With r²SCAN ΔSCF on r²SCAN+rVV10 geometries, we obtain for a surface Rh atom (bonded to 9 Rh, and to Cl and Al of the adsorbate; 0.1 Å above the adsorbate-free surface's top heavy atom) beside the adsorbed product of the step AlCl3 → AlCl2* + Cl* on pristine Rh(111) (areal coverage of 1.01 per square nanometer) (remark: its lab check passed, but had no case like this; the product may have lower forms) a Rh 3d5/2 core-level binding energy relative to E_F (calibrated against one experimental peak) of 307.02 eV, a Rh 3d5/2 BE shift from the substrate signal of -0.20 eV, a Rh 3d5/2 BE shift from the substrate line (initial-state part only) of -0.29 eV and a relaxation contribution to the Rh 3d5/2 chemical shift with respect to the substrate peak of 0.09 eV.